rutile SnO2 [P42/mnm], Si on Sn's site, neutral | r2SCAN meta-GGA | off-center displacement of Si 0.00 Å
wurtzite BeO [P63mc], Si on Be's site, charge +2 | r2SCAN meta-GGA | off-center displacement of Si 0.02 Å